Q: What does DFT-HSE06 give for interstitial O near the interface of SiO2 on GaN(1-100) (5.4 Å into the GaN from interface 1, bonded to 4 Ga at charge +2, bonded to 1 Ga + 1 N at charge 0) (remark: one site in one model; includes a wider rearrangement of the stack; the defect moves or rebonds away from this site; this method missed its lab check; includes rebonding)?
A: The Franck–Condon (vertical) charge transition level, 0 → +1, above the GaN valence band edge is -0.26 eV, the E(q = +1, geometry of q = 0) − E(q = +1, relaxed geometry) is 1.67 eV and the 1D configuration coordinate offset ΔQ, charge states +1/0 is 12.0 amu^½ Å.

Task: estimate the DFT-HSE06 result for near-interface N vacancy in Al$_{2}$SiO$_{5}$/GaN(0001) (3.5 Å deep in GaN from interface 2, the N-polar (000$\bar{1}$) face of GaN in contact with Al$_{2}$SiO$_{5}$, 4-fold Ga coordinated) (remark: one site in one model; a metastable level; this method missed its lab check).
Answer: Franck–Condon (vertical) charge transition level, 0 → -1, above the GaN valence band edge 3.92 eV, E(q = -1, geometry of q = 0) − E(q = -1, relaxed geometry) 0.80 eV, Franck–Condon (vertical) charge transition level, -1 → 0, above the GaN valence band edge 2.28 eV, E(q = 0, geometry of q = -1) − E(q = 0, relaxed geometry) 0.84 eV and 1D configuration coordinate offset ΔQ, charge states 0/-1 3.4 amu^½ Å

Task: estimate the DFT-HSE06 result for an N vacancy near the interface of Si3N4 on the polar faces of GaN (1.8 Å into the amorphous Si3N4 from interface 2, the N face, (000-1), of GaN against Si3N4, at a site bonded to 3 Si) (remark: one site in one model; a metastable level; this method missed its lab check; includes rebonding).
Answer: Franck–Condon (vertical) charge transition level, 0 → -1, above the GaN valence band edge 4.02 eV, E(q = -1, geometry of q = 0) − E(q = -1, relaxed geometry) 2.30 eV, Franck–Condon (vertical) charge transition level, -1 → 0, above the GaN valence band edge 0.88 eV, E(q = 0, geometry of q = -1) − E(q = 0, relaxed geometry) 0.84 eV and 1D configuration coordinate offset ΔQ, charge states 0/-1 6.7 amu^½ Å